Calculated properties

| formula | space group | case | theory | remark | result |
|---|---|---|---|---|---|
| Cd5 O1 S4 | I4̄m2 | Cd vacancy defect, 4e site (0, 0, 0.22) | r²SCAN with HSE06 band edges | further charges may be stable | trap level Et − Ev (−1/+2) 1.13 eV; trap depth Ec − Et (−1/+2) 0.61 eV |
| zinc-blende GeSi | F-43m | Y on Ge's site | hybrid DFT (HSE06) | - | trap level Et − Ev (0/+1) 0.17 eV; trap depth Ec − Et (0/+1) 0.93 eV; trap level Et − Ev (−1/0) 0.23 eV; trap depth Ec − Et (−1/0) 0.87 eV |
| GaAl3P4 | P-43m | Ce on Ga's site | r²SCAN with HSE06 band edges | further charges may be stable | trap level Et − Ev (0/+1) 0.58 eV; trap depth Ec − Et (0/+1) 1.73 eV |
| α-Y₂TiO₅ | - | antisite Ti on the Y sublattice, 4c position, (x, y, z) = (0.14, 0.25, 0.56) | r²SCAN with HSE06 band edges | - | trap level Et − Ev (−1/0) 4.54 eV; trap depth Ec − Et (−1/0) 0.65 eV |
| Au1 Cu1 In2 S4 | Fmm2 | Au vacancy defect | hybrid DFT (HSE06) | - | trap level Et − Ev (0/+1) 0.05 eV; trap depth Ec − Et (0/+1) 1.70 eV |
| wadeite (K₂ZrSi₃O₉) | - | K vacancy defect | DD-RSH-CAM | further charges may be stable | trap level Et − Ev (0/+1) 2.21 eV; trap depth Ec − Et (0/+1) 6.91 eV |
| Cu2InBSe4 | I-4 | interstitial H | hybrid DFT (HSE06) | - | trap level Et − Ev (−1/+1) 0.66 eV; trap depth Ec − Et (−1/+1) 1.06 eV |
| magnesium metagermanate ilmenite | - | native Ge interstitial | hybrid DFT (HSE06) | further charges may be stable | trap level Et − Ev (+2/+4) 3.28 eV; trap depth Ec − Et (+2/+4) 2.66 eV; trap level Et − Ev (0/+2) 4.63 eV; trap depth Ec − Et (0/+2) 1.31 eV |